Calculated properties

formula; symmetry; system; method; remark; result
NbWCo4; F-43m; -; DFT (PBEsol); -; "electronic density of states near the Fermi level (within about 0.2 eV) 1.683 states/eV per atom; spin polarization near the Fermi level -6.83 %; maximum atom-resolved spin moment 0.183 Bohr magnetons"
hexagonal TaNb3N4; #187; +0.75% uniaxial deformation along [0001]; PW91; doubtful; electronic density of states near the Fermi level (within about 0.2 eV) 0.086 states/eV per atom
rhombohedral NbO2; #166; -; rVV10; -; "electronic density of states near the Fermi level (within about 0.2 eV) 0.862 states/eV per atom; average vF 2.640 10⁵ m/s"
cubic CoAuCuIn; #216; -3.6% (110) biaxial strain; DFT (r2SCAN); -; "electronic density of states near the Fermi level (within about 0.2 eV) 0.466 states/eV per atom; average vF 6.507 10⁵ m/s; spin polarization near the Fermi level -42.99 %; maximum atom-resolved spin moment 1.576 Bohr magnetons"